[hybrid DFT (HSE06)] cesium mercury hafnium sulfide Cs2Hg3Hf2S8 [P-1]: wavenumber of the lowest-lying optical phonon at the Brillouin zone centre (negative if imaginary) = 16.64 cm^-1